Q: What does ωB97M-V with measured sublimation enthalpies and rev-vdW-DF2's formation energy of the solid give for the reaction Ti(CH3)2Cp2(g) + 2 SiH2I2(g) → TiSi2(s) + 12/5 CpH(g) + 4/5 H2(g) + 4 HI(g) (remark: this method missed its lab check)?
A: The enthalpy of reaction at 298 K is 2.87 eV.

Q: What does r²SCAN+rVV10 give for rocksalt-structured MgO ((001) film at 0% biaxial strain, space group Fm-3m, pseudocubic axes a ≤ b) (remark: not checked against measurements)?
A: The unit cell parameter a is 4.187 Å, the b-axis lattice constant is 4.187 Å, the lattice parameter c is 4.187 Å and the cell volume divided by the number of formula units is 18.35 Å³.

Task: estimate the PBEsol result for the band of the antisymmetric Si-O stretch of O bonded to two Si (the higher in wavenumber of 2 such; one mode per cell) at the reacting site after the step O-H* + O-SiH3* → (O)2SiH2* + H2 (earlier: SiH3(NiPr2) binds at O-H and loses NiPr2 as HNiPr2) on OH-terminated amorphous SiO2 (4.1 OH nm⁻²) (lateral cell size 1.5 nm²) (remark: not checked against measurements; one small patch, and a learned potential made the glass; the product may have lower forms; rough, from few k-points).
Answer: IR intensity per cell summed over both in-plane directions 550 km/mol

Task: estimate the optB88-vdW//rev-vdW-DF2 result for the reaction Al(C2H5)3(g) + 1/4 [CuCl]4(g) → Cu(s) + Al(C2H5)2Cl(g) + 1/2 C2H4(g) + 1/2 C2H6(g) (remark: this method missed its lab check, putting depositions too far uphill).
Answer: electronic energy change of the reaction, ΔE -1.25 eV, ΔG_rxn (200 °C, each gas at 1 bar) -1.69 eV, ΔG_rxn (300 °C, each gas at 1 bar) -1.78 eV and ΔG_rxn (400 °C, each gas at 1 bar) -1.86 eV

Task: estimate the HSE06 result for F on O's site in amorphous InGaZnO4 of low density (5.24 g/cm³) (remark: a learned potential made the glass; not checked against measurements; some of its traps are shallow in r2SCAN, and may ionise in a larger cell).
Answer: site-to-site variation (standard deviation) of the +1/-1 defect level 0.18 eV

Task: estimate the RPBE result for C at the coincidence interface of Ru(0001) with Si-terminated 3C-SiC(111) (one solute atom per 0.76 nm², matched at 4:3 surface cells, rotated by 30°, SiC strained by 1.4% and 1.4%) (remark: the same calculation in r2SCAN missed its lab check; an idealized interface, with no sites tried inside the SiC).
Answer: effect of solute on work of separation, per solute atom, Rice-Wang (positive = cohesion-enhancing, negative = embrittling), Ru-side fracture surface carrying the solute -0.97 eV

Task: estimate the rev-vdW-DF2//r²SCAN+rVV10 result for tricarbonyl(trimethylenemethane)ruthenium adsorbed on a full inhibitor layer of (dimethylamino)trimethylsilane (bound by SiMe3(NMe2) + H* → SiC3H9* + C2H7N; 2.0 per nm²), less one molecule per cell, on β-Si3N4(0001) with 6.0 OH/nm² and 6.0 NH/nm² (lateral cell area: 1.50 nm²) (remark: not checked against measurements; the slab has a lower form).
Answer: adsorption energy of the intact molecule, negative when bound -0.57 eV

Q: What does ωB97M(2)//PBE0-D3(BJ) give for the gas-phase reaction SiH2(OMe2) → SiH2 + Me2O (remark: not checked against measurements)?
A: The bond-breaking enthalpy at 298 K is 86.0 kJ/mol.